## SrY2Te4 (space group P2/m)
hybrid DFT (HSE06) results
calculated largest eigenvalue gap in the neighborhood of the Fermi level: 1.408 eV
calculated E_LUMO − E_HOMO: 1.408 eV

## Mg2AgAlS4 (space group I-42m)
DFT (LDA) results
directionally averaged hole effective mass (harmonic mean): 1.665 m₀

## HfTi3Cu2 (space group P4mm), (110) surface, 4.2 Å film
HISS results
DOS near E_F (about ±0.2 eV): 0.933 states/eV per atom

## Ca3Pd2Ag (space group P4/mmm), neutral Ca vacancy (13-fold site), 24-atom cell, from the pure elements
DFT (PBEsol) results
defect formation energy: 2.12 eV